Relaxed structures from a DFT study of a free-standing (100) film of 8 cation layers cut from rock salt (Fm-3m) AlN; 2×2 cell, with 2 H2O taken up on each face per 32 Å² cell

They can include metastable forms, forms that only their symmetry keeps from distorting, and reference structures, such as a clean host or a free molecule. Many lattices were held, and may come from another functional. Learned potentials proposed many of the starting structures, and made any amorphous part.

A film (32 Al, 8 H, 32 N and 4 O atoms), relaxed in r2SCAN+rVV10:
76
Lattice="5.6991 0 0 0 5.6991 0 0 0 33.5" pbc="T T F"
H 5.089 1.36 6.993
H 3.445 1.486 6.995
H 3.444 4.21 6.995
H 5.089 4.336 6.993
N 4.268 1.423 7.585
N 4.267 4.273 7.585
Al 4.233 2.848 8.836
Al 4.303 5.697 8.836
N 2.589 2.848 9.492
N 0.249 5.697 9.492
O 0.065 2.848 9.691
O 2.773 5.697 9.691
Al 1.418 1.423 9.793
Al 1.418 4.272 9.793
N 1.419 1.423 11.685
N 4.269 1.424 11.743
Al 2.898 2.848 11.682
Al 5.617 2.848 11.738
N 1.419 4.273 11.685
N 4.269 4.273 11.743
Al 2.921 5.698 11.737
Al 5.639 5.698 11.682
Al 1.419 1.423 13.723
Al 4.269 1.424 13.737
N 0.005 2.848 13.73
N 2.834 2.848 13.726
Al 1.419 4.273 13.724
Al 4.269 4.273 13.737
N 0.005 5.698 13.726
N 2.833 5.698 13.731
N 1.419 1.423 15.747
N 4.27 1.423 15.741
Al 2.841 2.848 15.741
Al 5.697 2.848 15.745
N 1.419 4.273 15.747
N 4.27 4.273 15.74
Al 2.841 5.698 15.745
Al 5.698 5.698 15.741
Al 1.423 1.424 17.756
Al 4.265 1.423 17.759
N 2.845 2.848 17.753
N 5.693 2.848 17.76
Al 1.423 4.273 17.76
Al 4.266 4.273 17.755
N 2.845 5.698 17.754
N 5.693 5.698 17.76
N 1.43 1.424 19.769
N 4.259 1.424 19.775
Al 2.845 2.848 19.776
Al 5.694 2.849 19.764
N 1.43 4.273 19.774
N 4.258 4.273 19.77
Al 2.845 5.698 19.777
Al 5.694 5.698 19.763
Al 1.343 1.424 21.763
Al 4.323 1.424 21.818
N 2.844 2.848 21.816
N 5.694 2.848 21.757
Al 1.366 4.273 21.818
Al 4.346 4.273 21.763
N 2.844 5.698 21.816
N 5.694 5.698 21.757
Al 2.844 2.848 23.707
Al 2.844 5.698 23.707
O 1.49 1.423 23.809
O 4.198 4.273 23.808
N 4.014 1.423 24.008
N 1.674 4.273 24.008
Al 5.659 1.424 24.664
Al 0.029 4.273 24.664
N 5.692 2.848 25.915
N 5.694 5.698 25.915
H 4.872 0.061 26.507
H 4.87 2.786 26.505
H 0.815 2.912 26.507
H 0.817 5.634 26.506

A film (32 Al, 8 H, 32 N and 4 O atoms), relaxed in r2SCAN+rVV10:
76
Lattice="5.6991 0 0 0 5.6991 0 0 0 33.1" pbc="T T F"
H 1.594 3.278 7.046
H 2.006 4.85 6.989
H 4.007 3.403 7.099
H 0.351 4.382 7.129
N 1.339 4.197 7.393
O 4.331 4.239 7.44
Al 4.208 4.334 9.249
Al 1.457 4.304 9.388
N 2.834 0.01 9.507
N 5.688 0.049 9.468
N 2.85 2.787 9.469
Al 1.457 1.373 9.604
Al 4.225 1.374 9.594
O 0.021 2.8 9.556
N 1.412 1.422 11.533
N 4.279 1.424 11.529
Al 2.855 2.86 11.49
Al 5.69 2.862 11.54
N 1.411 4.255 11.477
N 4.278 4.256 11.491
Al 2.85 5.657 11.512
Al 5.685 5.668 11.49
Al 1.421 1.413 13.521
Al 4.269 1.413 13.524
N 2.844 2.843 13.525
N 5.696 2.843 13.534
Al 1.42 4.263 13.529
Al 4.27 4.264 13.528
N 2.844 5.684 13.519
N 5.695 5.684 13.525
N 1.421 1.413 15.54
N 4.269 1.413 15.538
Al 2.845 2.839 15.54
Al 5.695 2.839 15.543
N 1.421 4.265 15.545
N 4.269 4.265 15.544
Al 2.845 5.688 15.543
Al 5.695 5.689 15.54
Al 1.421 1.414 17.559
Al 4.269 1.415 17.557
N 2.846 2.838 17.556
N 5.694 2.838 17.555
Al 1.421 4.264 17.557
Al 4.269 4.264 17.559
N 2.846 5.69 17.56
N 5.694 5.69 17.56
N 1.421 1.418 19.575
N 4.269 1.418 19.581
Al 2.845 2.839 19.57
Al 5.695 2.838 19.571
N 1.421 4.259 19.565
N 4.269 4.259 19.575
Al 2.846 5.689 19.579
Al 5.694 5.688 19.575
Al 1.411 1.433 21.609
Al 4.275 1.445 21.587
N 0.004 2.846 21.609
N 2.836 2.847 21.622
Al 1.416 4.239 21.559
Al 4.28 4.242 21.61
N 0.005 5.678 21.571
N 2.837 5.68 21.567
Al 2.882 0.029 23.496
Al 5.65 0.028 23.506
O 1.446 4.301 23.544
N 1.414 1.353 23.632
N 4.258 1.392 23.592
N 4.275 4.314 23.631
Al 2.881 2.798 23.712
Al 5.633 2.767 23.851
O 0.056 2.861 25.66
N 2.765 2.905 25.708
H 1.778 2.714 25.973
H 5.433 3.698 26.002
H 3.436 2.257 26.111
H 3.014 3.826 26.054

A film (32 Al, 8 H, 32 N and 4 O atoms), relaxed in r2SCAN+rVV10:
76
Lattice="5.6991 0 0 0 5.6991 0 0 0 33.1" pbc="T T F"
H 1.641 4.921 7.005
H 4.169 5.109 6.994
H 3.514 3.62 7.067
H 5.229 3.85 7.115
O 1.442 4.09 7.444
N 4.297 4.186 7.394
Al 1.372 4.309 9.249
Al 4.314 4.317 9.392
N 0 0.014 9.496
N 2.851 0.065 9.452
N 0.002 2.796 9.489
Al 1.381 1.382 9.589
Al 4.322 1.386 9.601
O 2.869 2.822 9.56
N 1.439 1.431 11.527
N 4.268 1.43 11.531
Al 0.012 2.869 11.491
Al 2.848 2.872 11.54
N 1.438 4.267 11.491
N 4.267 4.269 11.477
Al 0.012 5.665 11.51
Al 2.844 5.68 11.489
Al 1.428 1.423 13.524
Al 4.278 1.422 13.52
N 0.002 2.854 13.523
N 2.854 2.853 13.533
Al 1.429 4.274 13.528
Al 4.277 4.275 13.529
N 0.003 5.694 13.518
N 2.854 5.694 13.526
Al 2.853 0 15.54
N 1.427 1.423 15.539
N 4.279 1.423 15.539
Al 0.003 2.85 15.54
Al 2.853 2.849 15.542
N 1.427 4.275 15.544
N 4.279 4.275 15.543
Al 0.003 5.698 15.542
N 0.003 0.001 17.561
N 2.854 0.001 17.559
Al 1.428 1.425 17.559
Al 4.278 1.425 17.556
N 0.003 2.849 17.556
N 2.854 2.849 17.555
Al 1.429 4.274 17.556
Al 4.278 4.274 17.559
Al 0.004 0.002 19.575
Al 2.854 0.002 19.579
N 1.429 1.429 19.573
N 4.278 1.43 19.581
Al 0.004 2.849 19.571
Al 2.853 2.849 19.57
N 1.43 4.271 19.566
N 4.277 4.27 19.576
Al 1.42 1.443 21.61
Al 4.287 1.458 21.589
N 0.014 2.857 21.608
N 2.843 2.855 21.622
Al 1.424 4.251 21.558
Al 4.287 4.255 21.608
N 0.015 5.693 21.571
N 2.844 5.694 21.568
Al 2.898 0.039 23.497
Al 5.656 0.042 23.51
O 1.445 4.302 23.539
N 1.427 1.36 23.647
N 4.275 1.41 23.602
N 4.278 4.328 23.609
Al 2.89 2.807 23.706
Al 5.647 2.815 23.849
N 2.874 2.939 25.704
O 0.018 3.034 25.654
H 3.807 3.272 25.983
H 2.094 3.508 26.032
H 2.743 2.016 26.106
H 0.22 2.205 26.094

A film (32 Al, 8 H, 32 N and 4 O atoms), relaxed in r2SCAN+rVV10:
76
Lattice="5.6991 0 0 0 5.6991 0 0 0 33.1" pbc="T T F"
H 0.837 0.84 6.994
H 1.252 2.412 7.048
H 2.493 1.305 7.133
H 4.536 2.286 7.101
N 1.505 1.493 7.396
O 4.213 1.45 7.444
Al 4.335 1.357 9.253
Al 1.388 1.387 9.392
N 5.693 2.903 9.473
N 2.855 5.642 9.472
N 0.01 5.681 9.511
O 2.823 2.89 9.559
Al 1.387 4.318 9.607
Al 4.318 4.317 9.597
Al 2.858 0.023 11.494
Al 5.693 0.034 11.516
N 1.433 1.436 11.481
N 4.265 1.435 11.494
Al 2.853 2.829 11.544
Al 5.688 2.831 11.493
N 1.432 4.269 11.536
N 4.264 4.267 11.533
N 0 0.007 13.522
N 2.848 0.007 13.528
Al 1.424 1.427 13.533
Al 4.273 1.427 13.531
N 0 2.848 13.528
N 2.848 2.848 13.538
Al 1.423 4.278 13.524
Al 4.274 4.277 13.528
Al 2.849 0.003 15.543
Al 5.698 0.003 15.545
N 1.423 1.426 15.547
N 4.275 1.426 15.546
Al 2.849 2.851 15.545
Al 5.699 2.851 15.543
N 1.423 4.278 15.543
N 4.275 4.278 15.541
N 2.85 0.003 17.561
N 5.697 0.003 17.563
Al 1.424 1.427 17.561
Al 4.274 1.427 17.558
N 2.85 2.852 17.557
N 5.698 2.852 17.557
Al 1.425 4.277 17.558
Al 4.274 4.277 17.561
Al 0 0.004 19.576
Al 2.85 0.004 19.58
N 1.425 1.432 19.574
N 4.274 1.432 19.581
Al 0 2.852 19.572
Al 2.849 2.851 19.571
N 1.426 4.274 19.567
N 4.273 4.273 19.578
Al 1.416 1.446 21.61
Al 4.283 1.461 21.589
N 0.01 2.859 21.609
N 2.839 2.857 21.622
Al 1.42 4.254 21.559
Al 4.282 4.258 21.609
N 0.01 5.696 21.572
N 2.84 5.697 21.568
Al 2.894 0.042 23.498
Al 5.652 0.045 23.51
O 1.441 4.305 23.539
N 1.423 1.362 23.647
N 4.271 1.413 23.603
N 4.273 4.331 23.61
Al 2.886 2.81 23.707
Al 5.643 2.818 23.849
N 2.869 2.941 25.704
O 0.015 3.037 25.654
H 3.802 3.275 25.983
H 2.088 3.509 26.032
H 2.74 2.018 26.106
H 0.215 2.207 26.094

A film (32 Al, 8 H, 32 N and 4 O atoms), relaxed in r2SCAN+rVV10:
76
Lattice="5.6991 0 0 0 5.6991 0 0 0 38" pbc="T T F"
H 0.327 1.425 7.014
H 3.037 4.155 7.138
H 1.57 3.42 7.189
H 1.689 5.138 7.151
O 1.146 1.327 7.509
N 2.089 4.25 7.492
Al 0.756 1.566 9.264
N 4.955 2.587 9.414
Al 2.14 4.378 9.444
O 3.608 5.405 9.623
N 0.775 5.476 10.024
Al 3.663 1.53 10.115
N 2.106 2.612 10.054
Al 4.981 4.29 10.112
N 3.616 1.423 12.015
Al 2.079 2.524 11.964
N 4.953 4.284 12.014
Al 0.778 5.399 11.96
N 0.775 1.43 12.705
Al 4.929 2.531 12.729
N 2.089 4.283 12.683
Al 3.638 5.379 12.739
Al 0.76 1.522 14.609
N 4.909 2.608 14.632
Al 2.088 4.372 14.6
N 3.639 5.456 14.635
Al 3.595 1.503 15.365
N 2.058 2.637 15.354
Al 4.952 4.35 15.367
N 0.791 5.483 15.354
N 3.56 1.363 17.247
N 4.984 4.213 17.249
Al 2.04 2.547 17.264
Al 0.806 5.395 17.264
N 0.724 1.471 18.03
Al 4.819 2.473 18.003
N 2.12 4.32 18.031
Al 3.724 5.322 18.005
Al 0.661 1.707 19.928
N 4.526 2.389 19.882
Al 2.179 4.557 19.929
N 4.012 5.24 19.884
Al 3.509 1.135 20.715
Al 5.027 3.983 20.715
N 1.677 0.452 20.761
N 1.161 3.301 20.76
Al 1.965 0.368 22.641
N 3.569 1.373 22.615
Al 0.87 3.215 22.639
N 4.965 4.219 22.615
Al 4.885 0.295 23.376
N 0.705 1.477 23.395
Al 3.649 3.145 23.384
N 2.13 4.325 23.391
N 4.897 0.211 25.284
Al 0.732 1.342 25.281
N 3.623 3.062 25.304
Al 2.085 4.19 25.271
N 2.052 0.232 25.997
Al 3.599 1.313 26.035
N 0.762 3.093 25.998
Al 4.928 4.187 26.038
Al 2.021 0.337 27.896
N 3.583 1.413 27.948
Al 0.717 3.097 27.899
N 4.918 4.278 27.975
O 2.089 4.211 28.392
N 0.731 1.395 28.599
Al 3.557 3.18 28.562
Al 4.931 0.367 28.739
O 4.547 0.12 30.494
N 3.615 3.056 30.514
H 4.141 2.232 30.82
H 4.01 3.949 30.848
H 2.669 2.955 30.872
H 5.366 0.224 30.986
